DFT results

ωB97X-D3(BJ) run on the transition state of the gas-phase protolysis TaBr5 + (CH3)2NNH2 → Ta(CH3N(CH3)NH)Br4 + HBr, singlet path finished: H-Br distance (forming bond) = 1.57 Å, H-Br Mayer bond order (forming bond) = 0.67
ωB97X-D3(BJ) run on gas-phase TS for protolytic formation of Ti(CH3S)Br3 from TiBr4 and CH3SH with release of HBr, singlet reaction channel finished: H-Br distance (forming bond) = 1.56 Å, H-Br Mayer bond order (forming bond) = 0.64
ωB97X-D3(BJ) run on entrance-channel complex of the gas-phase W(OH)2Br3 + H2O → W(OH)3Br2 + HBr protolysis, doublet state finished: H-Br distance (bond that the reaction forms) = 2.78 Å, H-Br Mayer bond order (bond that the reaction forms) = 0.03